Formula	Space group	Case	Method	Remark	Nearest-neighbor Br-Zr distance (charge state -2) [Å]	Displacement of Br from the lattice site in charge state -2 [Å]	Nearest-neighbor Br-Zr distance (charge state -3) [Å]	Displacement of Br from the lattice site in charge state -3 [Å]
HfZrO4	P21	Br on O's site, an ordered alloy, on the 2a site with 2 Zr + 1 Hf + 1 O neighbours at a mean 2.21 Å	DD-RSH-CAM	this charge state isn't settled	2.50	0.31	2.50	0.29